DFT results

Compound  Symmetry  Case  Method  Result
rubidium sodium zinc sulfide RbNaZnS$_2$  C2/c  [010]–[100] shear strain: +5.4%  PET-OMat-S+D3(BJ) (machine-learned potential)  strain-induced change in total energy 3.321 meV/atom; σ$_{shear}$ 0.786 GPa
perovskite bismuth indate  Pna2$_1$  (010) in-plane biaxial strain of +1%  GGA-PBEsol  strain-induced change in total energy 1.419 meV/atom; average in-plane stress (σ$_{xx}$ + σ$_{yy}$)/2 (tensile > 0) 1.596 GPa
niobium nitride  I4$_1$md  (001) in-plane biaxial strain of -2.4%  GGA-PBEsol  strain-induced change in total energy 33.46 meV/atom; average in-plane stress (σ$_{xx}$ + σ$_{yy}$)/2 (tensile > 0) -21.53 GPa
GaAlSeS  P3m1  (0001) in-plane biaxial strain of -1%  DFT-LDA  strain-induced change in total energy 1.734 meV/atom; average in-plane stress (σ$_{xx}$ + σ$_{yy}$)/2 (tensile > 0) -1.253 GPa
zinc-blende MgSe  F-43m  -1.5% biaxial strain in the (110) plane  r²SCAN  strain-induced change in total energy 3.160 meV/atom; average in-plane stress (σ$_{xx}$ + σ$_{yy}$)/2 (tensile > 0) -1.243 GPa
silver tin antimonide AgSnSb  F$\bar{4}$3m  uniaxially strained by +2.25% along [001], zero transverse strain  vdW-DF2  strain-induced change in total energy 2.591 meV/atom; σ (uniaxial, tension positive) 1.258 GPa
baddeleyite-type TiO2  P21/c  -1.5% biaxial strain in the (001) plane  GGA-PBEsol  strain-induced change in total energy 5.898 meV/atom; average in-plane stress (σ$_{xx}$ + σ$_{yy}$)/2 (tensile > 0) -6.743 GPa
barium lanthanum tantalum oxide Ba$_2$LaTaO$_6$  R$\bar{3}$  (0001) in-plane biaxial strain of -3%  PET-OMat-S (machine-learned potential)  strain-induced change in total energy 17.84 meV/atom; average in-plane stress (σ$_{xx}$ + σ$_{yy}$)/2 (tensile > 0) -5.401 GPa
cubic double perovskite barium zinc tungstate  -  (110) in-plane biaxial strain of +2.4%  BLYP  strain-induced change in total energy 10.73 meV/atom; average in-plane stress (σ$_{xx}$ + σ$_{yy}$)/2 (tensile > 0) 4.722 GPa
B$_2$AsN  P$\bar{4}$m2  (001) in-plane biaxial strain of +1.5%  r2SCAN+D3(BJ)-ATM  strain-induced change in total energy 5.889 meV/atom; average in-plane stress (σ$_{xx}$ + σ$_{yy}$)/2 (tensile > 0) 6.459 GPa
barium copper oxide BaCu$_2$O$_2$  I4$_1$/amd  [001]–[100] shear strain: +6.75%  r2SCAN+D3(BJ)  strain-induced change in total energy 4.275 meV/atom; σ$_{shear}$ 1.276 GPa
CdZn$_4$S$_3$Te$_2$  R3m  (11$\bar{2}$0) in-plane biaxial strain of -0.75%  GGA-PBEsol  strain-induced change in total energy 0.886 meV/atom; average in-plane stress (σ$_{xx}$ + σ$_{yy}$)/2 (tensile > 0) -0.799 GPa
CsHO  Cmc2$_1$  (001) in-plane biaxial strain of +1.5%  MACE-MPA-0 (machine-learned potential)  strain-induced change in total energy 0.460 meV/atom; average in-plane stress (σ$_{xx}$ + σ$_{yy}$)/2 (tensile > 0) 0.252 GPa
wakefieldite (yttrium orthovanadate)  -  [001]–[100] shear strain: +4.5%  vdW-DF-cx  strain-induced change in total energy 4.060 meV/atom; σ$_{shear}$ 2.016 GPa
magnesium cyanamide  R$\bar{3}$m  (11$\bar{2}$0) in-plane biaxial strain of -1%  GGA-PBEsol  strain-induced change in total energy 2.143 meV/atom; average in-plane stress (σ$_{xx}$ + σ$_{yy}$)/2 (tensile > 0) -2.942 GPa
Zr$_2$Mo$_3$Ir intermetallic  R$\bar{3}$m  [11$\bar{2}$0]–[1$\bar{1}$00] shear strain: +4.5%  PET-MAD-S 1.6 (machine-learned potential)  strain-induced change in total energy 7.165 meV/atom; σ$_{shear}$ 2.925 GPa
Al$_2$PSb  Pmc2$_1$  uniaxially strained by +2.4% along [001], zero transverse strain  r²SCAN  strain-induced change in total energy 6.426 meV/atom; σ (uniaxial, tension positive) 3.425 GPa
Pt2Mo-type VNi$_2$  -  (001) in-plane biaxial strain of -2.4%  PET-OMAD-S (machine-learned potential)  strain-induced change in total energy 17.91 meV/atom; average in-plane stress (σ$_{xx}$ + σ$_{yy}$)/2 (tensile > 0) -11.18 GPa
c-titanium disulfide  -  [110]–[001] shear strain: +2.25%  PET-OMat-S (machine-learned potential)  strain-induced change in total energy 1.016 meV/atom; σ$_{shear}$ 0.738 GPa
LaFeGe3  I4mm  -1.5% biaxial strain in the (001) plane  SevenNet-0 (machine-learned potential)  strain-induced change in total energy 3.425 meV/atom; average in-plane stress (σ$_{xx}$ + σ$_{yy}$)/2 (tensile > 0) -1.926 GPa
PbCdBr$_2$I$_2$  C2/m  [010]–[001] shear strain: +2.25%  PET-OMat-S+D3(BJ) (machine-learned potential)  strain-induced change in total energy 0.588 meV/atom; σ$_{shear}$ 0.244 GPa
NaLuPo$_2$  R$\bar{3}$m  uniaxial strain ε = +1.6% along [11$\bar{2}$0]  vdW-DF-C09  strain-induced change in total energy 1.357 meV/atom; σ (uniaxial, tension positive) 0.830 GPa
AlSb  F-43m  -0.75% biaxial strain in the (110) plane  PET-OMAD-S (machine-learned potential)  strain-induced change in total energy 1.069 meV/atom; average in-plane stress (σ$_{xx}$ + σ$_{yy}$)/2 (tensile > 0) -0.786 GPa
cubic double perovskite strontium aluminum tantalate  -  uniaxial strain ε = -1.2% along [001]  BEEF-vdW  strain-induced change in total energy 1.354 meV/atom; σ (uniaxial, tension positive) -2.835 GPa